| Formula | System | Functional | Remark | κL at 300 K with 1 × 10²¹ defects/cm³ [W/(m K)] |
|---|---|---|---|---|
| gallium(III) nitride (GaN) | As interstitial, defects of charge +3, no scattering by free electrons or holes, mean over crystal directions | r2SCAN + T-matrix and Boltzmann transport | this method missed its lab check on dopants that give free carriers; the defect's scattering is probably a little low; rough, as it's largely extrapolated to long waves | 21.4 |